DFT results

NbW₃S₅Se₃ in Cm, monoclinic, neutral S on the Se site (next to 3 W), supercell of 24 atoms by PBE+D3(BJ) (remark: doubtful) -> density of states within about 0.4 eV of the Fermi energy 0.254 states/eV per atom
Ru₃Ga in P6₃/mmc, hexagonal, Sn substitutional on Ga, sublattice concentration 1/6 by PBE -> density of states within about 0.4 eV of the Fermi energy 1.336 states/eV per atom, spin polarisation near the Fermi level 1.53 %, net μ_spin per cell 4.99 Bohr magnetons, highest spin moment of any atom 0.303 Bohr magnetons
Ge₃C in R3m, rhombohedral, neutral missing Ge atom (next to 1 C), supercell of 28 atoms by PBE -> density of states within about 0.4 eV of the Fermi energy 0.183 states/eV per atom
Fe₂CoNiB₄ in Pm, monoclinic, Al substitutional on B (next to 2 B, 2 Co, 3 Fe and 2 Ni), doped with 25% aluminum by PBE -> density of states within about 0.4 eV of the Fermi energy 0.617 states/eV per atom, spin polarisation near the Fermi level -22.56 %, net μ_spin per cell 1.784 Bohr magnetons, highest spin moment of any atom 1.106 Bohr magnetons
TaSiC₂ in P6₃mc, hexagonal, neutral missing Si atom, supercell of 32 atoms by LDA -> density of states within about 0.4 eV of the Fermi energy 0.353 states/eV per atom
W₂MoN₃ in P3m1, trigonal, Sb substitutional on Mo (site 2 of 2), sublattice concentration 1/8 by PBE -> density of states within about 0.4 eV of the Fermi energy 0.607 states/eV per atom
Zr3TiN4 in Pm-3m, neutral Zr-on-Ti antisite, 32-atom cell by PBE -> density of states within about 0.4 eV of the Fermi energy 0.364 states/eV per atom
tr6-CaSi₂, Al substitutional on Si (site 2 of 2), sublattice concentration 1/16 by rVV10 -> density of states within about 0.4 eV of the Fermi energy 0.205 states/eV per atom
ordered W₀.₅Mo₀.₅Si₂ in P-1, triclinic by PBEsol -> density of states within about 0.4 eV of the Fermi energy 0.124 states/eV per atom
ordered Ga₁.₅Al₀.₅NAs in Cmm2, orthorhombic, neutral missing Ga atom (site 2 of 2), supercell of 32 atoms by RPBE (remark: doubtful) -> density of states within about 0.4 eV of the Fermi energy 0.175 states/eV per atom
Ta₂WPtGe₄ in Pm, monoclinic by PBE -> density of states within about 0.4 eV of the Fermi energy 0.635 states/eV per atom
MoVS₂Te₂ in P3m1, trigonal, neutral Mo on the vanadium site, supercell of 24 atoms by PBE+D3(BJ) (remark: doubtful) -> density of states within about 0.4 eV of the Fermi energy 0.345 states/eV per atom, spin polarisation near the Fermi level -21.03 %
ordered Pd₃Zn₀.₅Hg₀.₅ in P-6m2, hexagonal by PBEsol (remark: doubtful) -> density of states within about 0.4 eV of the Fermi energy 0.804 states/eV per atom
Fe₃Co₂Ni in P4/mmm, tetragonal, neutral Fe on the Ni site, supercell of 24 atoms by PBEsol -> density of states within about 0.4 eV of the Fermi energy 0.976 states/eV per atom, spin polarisation near the Fermi level -65.12 %, net μ_spin per cell 50.72 Bohr magnetons, highest spin moment of any atom 2.707 Bohr magnetons
TiS in P6₃/mmc, hexagonal by LDA -> density of states within about 0.4 eV of the Fermi energy 0.549 states/eV per atom
Na6HgSb in P-6m2, Sn substituting for Sb, 1 in 6 by PBE+D3 -> density of states within about 0.4 eV of the Fermi energy 0.352 states/eV per atom
ordered SnS₀.₅TeSe₀.₅ in P2/m, monoclinic by LAK -> density of states within about 0.4 eV of the Fermi energy 0.177 states/eV per atom
TaTiW₂ in P2/m, monoclinic, Bi substitutional on W, doped with 12.5% bismuth by PBEsol -> density of states within about 0.4 eV of the Fermi energy 0.916 states/eV per atom
RhCo in P-6m2, hexagonal, neutral missing Co atom, biaxially strained by +2% in the (0001) plane, cell of 36 atoms by PBEsol -> density of states within about 0.4 eV of the Fermi energy 1.295 states/eV per atom, spin polarisation near the Fermi level -9.99 %, net μ_spin per cell 41.65 Bohr magnetons, highest spin moment of any atom 1.963 Bohr magnetons
PtIrPd₂Ge₂Si₂ in Pm, monoclinic by PBE -> density of states within about 0.4 eV of the Fermi energy 0.250 states/eV per atom
BaPtP in P2₁3, cubic by PBEsol -> density of states within about 0.4 eV of the Fermi energy 0.399 states/eV per atom
PbSi₂GeSn₂ in P3m1, trigonal by PBE -> density of states within about 0.4 eV of the Fermi energy 0.077 states/eV per atom
(11-20) α-Zr surface, 8.0 Å slab by PBEsol -> density of states within about 0.4 eV of the Fermi energy 1.394 states/eV per atom
CuInSSe in P3m1, trigonal, Zr substitutional on In, sublattice concentration 1/9 by LDA -> density of states within about 0.4 eV of the Fermi energy 0.284 states/eV per atom
ZrTi3Cr2N6 in P2/m by PBEsol -> density of states within about 0.4 eV of the Fermi energy 0.434 states/eV per atom, spin polarisation near the Fermi level -11.14 %, highest spin moment of any atom 1.948 Bohr magnetons
MoCrAl in I4mm, tetragonal, Si substitutional on Al, doped with 11.1% silicon by PBEsol -> density of states within about 0.4 eV of the Fermi energy 0.760 states/eV per atom
ordered HfS₀.₅Se₀.₅Te in Cm, monoclinic, I substitutional on S (site 2 of 2), sublattice concentration 1/4 by PBE+D3(BJ) -> density of states within about 0.4 eV of the Fermi energy 0.241 states/eV per atom
1T-TaS₂, Sc substitutional on Ta, doped with 11.1% scandium by r2SCAN+D3(BJ) -> density of states within about 0.4 eV of the Fermi energy 0.406 states/eV per atom
Cu₅NiAl₂ in Pn-3m, cubic by LDA -> density of states within about 0.4 eV of the Fermi energy 0.370 states/eV per atom
ε-Ti2N in P42/mnm by r2SCAN -> density of states within about 0.4 eV of the Fermi energy 0.469 states/eV per atom
MoN in P6₃/mmc, hexagonal by PBE -> density of states within about 0.4 eV of the Fermi energy 0.403 states/eV per atom
Pt3Cd in Pm-3m, neutral Cd vacancy, 32-atom cell by r2SCAN -> density of states within about 0.4 eV of the Fermi energy 0.797 states/eV per atom